* Ni, (111) facet, d$_{slab}$ = 6.0 Å: WC (remark: doubtful) magnetic moment 0.71 Bohr magnetons per atom
* orthorhombic ScGdO$_3$, (001) facet, d$_{slab}$ = 10.9 Å: PBEsol magnetic moment 1.40 Bohr magnetons per atom
* orthorhombic VGaLiS$_4$ (space group Imma): PBEsol magnetic moment 0.14 Bohr magnetons per atom
* TiReFeCo (space group P4mm), (110) surface, 8.3 Å film: PBEsol magnetic moment 0.37 Bohr magnetons per atom